C8H8N2O (P-1) | r²SCAN+rVV10 | computed minimum direct band gap 2.93 eV
cesium barium erbium oxide CsBaErO₃ (Cmcm, orthorhombic) | HSE06 hybrid DFT (remark: 4f levels left out) | computed minimum direct band gap 4.39 eV
Ca₄GeSe₅ (I4, tetragonal) | HSE06 hybrid DFT | computed minimum direct band gap 2.97 eV | computed SOC-corrected band gap 2.78 eV
radium scandium iridium oxide Ra₂ScIrO₆ (Fm3̄m, cubic) | HSE06 hybrid DFT | computed minimum direct band gap 1.04 eV